A surface Al atom (bonded to 3 N, and to F of the adsorbate; 0.2 Å above the adsorbate-free surface's top heavy atom) beside reacted NF3 (split into N (on N) and 3 × F (on Al)) on bare AlN(10-10) (coverage 1.08 per nm²) was studied in r2SCAN+rVV10 (remark: other products may be lower), where its shortest Al-N bond distance equals 1.80 Å, its maximum bond distance r_max(Al–N) equals 1.98 Å and its substrate–adsorbate bond distance d(Al–F) equals 1.66 Å.